Calculated properties

PET-OMat-S (machine-learned potential) run on Ni2Sn3 (P63/mmc) (remark: without LO-TO splitting) finished: maximum zone-center phonon frequency (no LO-TO splitting) = 216 cm^-1
r²SCAN run on hexagonal SnCuCa(10-10) surface (#189), 19.1 Å thick film finished: average nearest-neighbor distance ⟨dNN⟩ = 2.825 Å, distance between the top and bottom atomic planes of the slab = 17.92 Å, minimum interatomic distance = 2.681 Å
r²SCAN run on trigonal Sn3Mg6Ba2 (#157), Mn dopant on a Mg site (Mn(Mg)) (7-fold site), substitution level 1/18 finished: mean density of states in a window of roughly ±0.4 eV centred on EF = 0.332 states/eV per atom, spin polarization near the Fermi level = -0.76 %, total spin moment per cell = 3.906 Bohr magnetons, highest spin moment of any atom = 4.491 Bohr magnetons
r²SCAN run on trigonal In3Sr9O2 (#164) finished: unit cell dimension a = 7.484 Å, cell parameter along the c axis = 9.161 Å